Simulation summary

## otherwise uncovered germanium (001) surface with 2×1 periodicity, reaction H* + H* → H2(g) (recombinative desorption) at neighbouring atoms of two dimers in one row (Ge-H and Si-H), cell cross-section 2.56 nm² parallel to the surface
transition-state theory on RPBE//r²SCAN+rVV10 results
remark: r2SCAN+rVV10 missed its lab check on barriers
log10 of the rate constant of crossing the barrier in s⁻¹ (300 °C): 0.4
log10 of the rate constant of crossing the barrier in s⁻¹ (400 °C): 2.3
log10 of the rate constant of crossing the barrier in s⁻¹ (500 °C): 3.7

## dehydrated amorphous SiO2 with 1.4 free OH groups per nm² and strained, exposed Si atoms, SiHCl3 adsorbed, cell footprint 1.45 nm², gas pressure set to 10 Pa
transition-state theory on HSE06-D3(BJ)//r²SCAN+rVV10 results
remark: not checked against measurements; one patch of a glass that a learned potential made; the slab has a lower form
log10 of the equilibrium fractional coverage by the intact molecule, ignoring reactions (250 °C): -5.9

## SiH2 on β-Si3N4(0001) with surface coverages of 6.0 NH2/nm² and 6.0 NH/nm², not dissociated, surface concentration 0.67E14 cm-2
HSE06-D3//r²SCAN+rVV10 results
remark: not checked against measurements
adsorption energy (negative if bound): -1.95 eV

## N absorbed interstitially just under the Si-terminated TaSi2(10-12) surface, 1.0 N atoms/nm², lowest-energy site 2.15–4.3 Å below the surface
r²SCAN+rVV10 on rescaled rev-vdW-DF2 geometries results
remark: the same calculation in rev-vdW-DF2 missed its lab check on pure metals
absorption energy (N taken from gaseous NH3 minus 3/2 H2, negative if exothermic): 2.28 eV
energy relative to N on the surface: 2.72 eV